Calculated properties

Calculations on lanthanum copper oxyselenide (P4/nmm, No. 129) with an optimally tuned hybrid (PBE-based) yield a tuned share of exact exchange at short range of 28.4 % and a spread of the Wannier function that it's tuned on of 2.71 Å².
With r²SCAN+U+rVV10, we obtain for Ni<sub>7</sub>O<sub>8</sub> (P4/mmm, No. 123) a density of 6.39 g/cm³, an energy above competing phases of 65 meV/atom and a states at Fermi level of 0.42 per eV per atom.